[DFT-HSE06] Fe2Mg2OTe3 [P-4m2, tetragonal], parallel spins: net magnetization = 0.98 μB per atom